DFT results

crystal & system & functional & remark & result \\
\hline
baddeleyite-type HfO₂ & defect pair of tantalum at the hafnium position and carbon at the oxygen position, defect charge -2, O site with CN = 4, C1 point symmetry & RPBE at r2SCAN's lattice & - & length of the defect's C-Ta bond 2.014 angstrom \\
amorphous In-Ga-Zn-O (In:Ga:Zn = 5:1:3) & In atom (bonded to 5 O; 3.14 Å from the defect) at an O vacancy holding two H (charge +2; as one H on metal and a hydroxyl; the missing O was bonded to 3 In and 1 Zn; nearest metals In at 2.1 Å, In at 2.1 Å, In at 2.6 Å, Zn at 2.7 Å and In at 3.6 Å) & LAK on r2SCAN geometries & such values missed their lab check, which had only other elements; a learned potential made the glass; includes a lasting rearrangement of the glass & ¹¹⁵In quadrupole coupling C_Q (eQV_zz/h) -202 MHz \\
clean Si-Co-Si trilayer-terminated CoSi₂(111) & C atom (bonded to H and 2 O) of intact adsorbed HCOOH, adsorbed at a surface density of 0.91 × 10¹⁴ per cm² & r2SCAN+rVV10 & at best metastable, as a reacted form is lower & C-H bond distance 1.09 angstrom; min. C-O bond distance 1.25 angstrom; maximum C–O bond length 1.28 angstrom; height relative to the topmost heavy atom of the surface before adsorption 2.7 angstrom \\
the aqueous cleavage of the Si-N bond of SiF3-N(SiH3)2 (a cluster model of silicon nitride) by water (helped by H3PO4) & 3 further explicit waters, etchant at 1 mol/L, associative path & PBE0-D3(BJ)/SMD//B3LYP-D4 & this method missed its lab check; the change with temperature is unreliable; a lower path may exist; ωB97M-V's Si-N barriers are far below those from measured etch rates & log10 of the Eyring rate constant per bond (s⁻¹) at 80 °C and 1 M etchant 5.3; log10 of the Eyring rate constant per bond (s⁻¹) at 160 °C and 1 M etchant 4.8 \\